DFT results

DFT (LDA) run on InGa3Al2P6 (Pmm2), S substituting for P (site 6 of 6), 16.7% S finished: calculated largest energy gap near the Fermi level = 1.059 eV, calculated energy gap between occupied and unoccupied states = 0.000 eV
PBEsol+DMFT run on nickel selenide (P6_3/m, no. 176) finished: long-time d-shell moment in the paramagnet (maximum over sites) = 0.080 μ_B, max. d-shell μ_inst = 1.073 μ_B, mass enhancement m*/m = 1.391
hybrid DFT (HSE06) run on VPt8 (I4/mmm), (110) surface, 17.6 Å film (remark: doubtful: it includes the strain energy of another functional's geometry) finished: E_surf = 1.86 J/m^2
DFT (r2SCAN) run on La2RuIrP2O2 (P-4m2, no. 115), neutral vacant oxygen site (site 2 of 2), 32-atom simulation cell finished: average outward displacement of the defect's nearest neighbors = 0.152 Å, maximum atomic displacement in the host lattice = 0.160 Å
hybrid DFT (HSE06) run on PtCoO2 (R-3m, no. 166), molybdenum incorporated on the cobalt sublattice, 1 out of 7 finished: density of electronic states g(E) within roughly 0.4 eV on either side of the Fermi level = 0.092 states/eV per atom, near-EF spin polarization = 11.64 %, total spin moment ms of the cell = 2.923 μ_B, highest spin moment of any atom = 1.771 μ_B
BEEF-vdW run on MgCu2SiSTe3 (Cm) finished: electron effective mass m* = 0.14 mₑ
hybrid DFT (HSE06) run on V3W5 (P4/mmm, no. 123), neutral vacant vanadium site (site 1 of 2), 32-atom cell, V-rich growth conditions (remark: doubtful: it includes the strain energy of another functional's geometry) finished: formation energy E_f = 4.86 eV
MACE-MPA-0 (machine-learned potential) run on Fe7PtNi6 (P4/mmm) finished: E_f = -0.05 eV/atom